DFT results

formula, case, method, average bond distance between Y and the ligand's phenolic O [angstrom], average yttrium–hydroxide bond distance [angstrom], average Y–O_w bond distance [angstrom], no. of H-bonds donated to outer H₂O, "hydrogen-bond number N_HB (donor: outer waters, acceptor: solute)"
aqueous [Y(C6H4O2)(OH)(H2O)5], "dodecahedral, singlet, ligand bound by 2 phenolic O; ligand, in any protonation state: catecholate", B3LYP-D4/C-PCM with 12 explicit outer waters, 2.345, 2.286, 2.487, 10, 8